First-principles data

According to r2SCAN+rVV10, Cmce Bi2TeO6(010) on P4/nmm SnO(001) has a W_sep of 1.15 J/m^2, a shortest interatomic distance across the interface of 2.03 Å and an interface dipole (ID) of 2.28 eV.

According to r2SCAN+rVV10, body-centered cubic K(111) grown on rhombohedral RbLaO₂(0001), coincidence cell 2 has a shortest interatomic distance across the interface of 2.70 Å and an interface dipole (ID) of 2.96 eV.

According to HSE06 with r2SCAN's spin-orbit shift, 1L-SnO/1L-HfS₃ has a calculated band gap of HfS₃ of 1.94 eV and a calculated band gap of SnO of 3.96 eV.

At the r2SCAN+rVV10 with HSE06 band edges level, the cubic LaAlO₃(110)/cubic ZnTe(110) interface shows a barrier height for holes going from LaAlO₃ to ZnTe of -2.72 eV and a barrier height for electrons going from ZnTe to LaAlO₃ of 0.118 eV.